Calculations on MnTe2 (Pnnm) with DFT-r2SCAN yield a magnetic moment of 0.00 μ_B/atom.

Calculations on Na<sub>3</sub>Y<sub>2</sub>PuO<sub>6</sub> (C2/m) with DFT-r2SCAN yield a magnetic moment of 0.00 μ_B/atom.

Calculations on ZnCo<sub>4</sub>O<sub>8</sub> (C2/m) with r2SCAN+U yield a magnetic moment of 0.00 μ_B/atom.

Calculations on Bi<sub>5</sub>FeTi<sub>3</sub>O<sub>15</sub> (P2<sub>1</sub>) with r2SCAN+U yield a magnetic moment of 0.00 μ_B/atom.

With DFT-r2SCAN, we obtain for Rb<sub>2</sub>Co<sub>3</sub>S<sub>4</sub> (Ibam) a magnetic moment of 0.00 μ_B/atom.

With r2SCAN+rVV10, we obtain for Ba<sub>2</sub>BiFeS<sub>5</sub> (Pnma) a magnetic moment of 0.00 μ_B/atom.

Calculations on C<sub>10</sub>H<sub>10</sub>Br<sub>4</sub>Cl<sub>2</sub>CuN<sub>2</sub> (C2/c) with r2SCAN+rVV10 yield a magnetic moment of 0.00 μ_B/atom.

With r2SCAN+U, we obtain for Fe<sub>3</sub>OF<sub>5</sub> (C2/m) a magnetic moment of 0.11 μ_B/atom.

With DFT-r2SCAN, we obtain for Ba4Cu3ScO9 (Pm-3n) a magnetic moment of 0.00 μ_B/atom.

Calculations on V<sub>2</sub>NiPt<sub>3</sub> (Pmm2) with DFT-r2SCAN yield a magnetic moment of 0.00 μ_B/atom.

Calculations on Li<sub>3</sub>FeIrO<sub>5</sub> (P-1) with r2SCAN+U yield a magnetic moment of 0.00 μ_B/atom.

With DFT-r2SCAN, we obtain for MoNi<sub>4</sub>Pd<sub>2</sub> (P1) a magnetic moment of 0.14 μ_B/atom.

Calculations on CrFe<sub>4</sub>Rh<sub>5</sub> (P4/mmm) with DFT-r2SCAN yield a magnetic moment of 2.12 μ_B/atom.

With DFT-r2SCAN, we obtain for Mn<sub>2</sub>AuSe<sub>4</sub> (C2/m) a magnetic moment of 1.00 μ_B/atom.

With r2SCAN+rVV10, we obtain for Cs<sub>2</sub>RbRuCl<sub>6</sub> (Fm-3m) a magnetic moment of 0.10 μ_B/atom.

Calculations on NaHgNpBr6 (P312) with r2SCAN+U yield a magnetic moment of 0.00 μ_B/atom.

Calculations on BeCr<sub>2</sub>S<sub>4</sub> (Fd-3m) with DFT-r2SCAN yield a magnetic moment of 0.00 μ_B/atom.

Calculations on Tl<sub>2</sub>VCl<sub>6</sub> (I4/mmm) with r2SCAN+U+rVV10 yield a magnetic moment of 0.11 μ_B/atom.

Calculations on ScZr<sub>2</sub>In (I4/mmm) with DFT-r2SCAN yield a magnetic moment of 0.00 μ_B/atom.

Calculations on Tl<sub>2</sub>YNpSe<sub>4</sub> (P2/m) with r2SCAN+rVV10 yield a magnetic moment of 0.00 μ_B/atom.

Calculations on Ba2Cu7(AsO4)6 (P-1) with r2SCAN+U yield a magnetic moment of 0.03 μ_B/atom.

Calculations on Y3ZnSn2 (Pnma) with DFT-r2SCAN yield a magnetic moment of 0.06 μ_B/atom.

Experiment gives Fe2O3 (maghemite (γ)) a saturation moment per atom of 0.5 μB. With r2SCAN+U, we obtain for Fe<sub>2</sub>O<sub>3</sub> (Ia-3) a magnetic moment of 0.00 μ_B/atom.

Calculations on Ca2MnB10 (Pbam) with DFT-r2SCAN yield a magnetic moment of 0.00 μ_B/atom.